an O dangling bond (backed by two Hf) near the interface of amorphous HfO2 on monolayer WSe2, 1.2 Å into the amorphous HfO2 from interface 2, total charge 0, reaction: O-H + H′2 → O-H′ + HH′ by HISS (remark: one path at one site in one model; an end point may not be fully relaxed; more than one step, with one saddle converged; the path dips below its start; not checked against measurements) => Ea (forward) 1.19 eV
gaseous Pd(OH)(hfac)⁻, doublet, anion of: (hexafluoroacetylacetonato)(hydroxo)palladium by ωB97X-D3(BJ) => ZPE 2.143 eV
the gas-phase dissociative ionization e⁻ + GaBr3(SMe2) → GaBr2(SMe2) + Br⁺ + 2 e⁻ by CCSD(T)//ωB97X-D3(BJ) (remark: not checked against measurements) => thermodynamic energy threshold E_thr at 0 K 15.46 eV
a single Hf adatom on bare TiC(100) by RPBE (remark: the same calculation in r2SCAN+rVV10 missed its lab check on barriers) => lowest hopping diffusion barrier 0.608 eV
TS2 (aqueous Si–O cleavage by OH⁻, SiF3-OSiH3 cluster model of SiO2), 2 further explicit waters, etchant at 1 mol/L, associative path; at this point: Si-O forms by B3LYP-D4/C-PCM => Si–O distance to the leaving group 1.677 Å, absolute value of the imaginary frequency 59 cm^-1, forming Si–O bond distance 2.529 Å, entering group–reaction centre–leaving group angle 176 degrees
bare GaAs(110), Si atom (bonded to 2 N and 2 C) of intact adsorbed SiMe2(NMe2)2, coverage 0.74 per nm² by PBEsol ΔSCF on r2SCAN+rVV10 geometries (remark: not checked against measurements) => Si 2p3/2 binding energy shift with respect to Si bound to 2 N and 2 C in gas-phase bis(dimethylamino)dimethylsilane 0.45 eV
monoclinic HfO2 (P21/c), interstitial Co, charge -1, atom: O with 4 Hf at 2.09 to 2.35 Å, 2.9 Å from the defect by r2SCAN ΔSCF (remark: such values missed their lab check) => oxygen 1s core-electron binding energy minus its value at the same site in the defect-free lattice -0.64 eV, O 1s core-level shift with respect to the site-averaged pristine bulk value -0.39 eV, initial-state component of the oxygen 1s XPS chemical shift, referenced to the same crystallographic site in the defect-free host -0.51 eV, final-state term of the O 1s CLS (referenced to the equivalent site in the defect-free bulk) -0.13 eV
bare Mo(110), ordered monolayer of the phosphonic acid C6H2F5O3P (R-PO(OH)2 → RPO3H* + ½ H2, R = pentafluorophenyl) by rev-vdW-DF2 (remark: this kind of calculation missed its lab check) => energetically most favorable coverage on a per-molecule basis (out of 2.86, 3.58 and 4.09) 4.09 molecules/nm²